First-principles data

Formula  Method  Remark  Standard deviation over sites of the Fermi level, counted upwards from the conduction band minimum, at which the ion takes two electrons and parts into a neutral O vacancy and a distant ion (charge +1) [eV]
F_O in amorphous Ga-Zn oxide (Ga:Zn = 5:1)  hybrid DFT (HSE06)  a learned potential made the glass; not checked against measurements  0.30
Cl_O in amorphous Ga-Zn oxide (Ga:Zn = 2:1)  HISS  a learned potential made the glass; not checked against measurements  0.39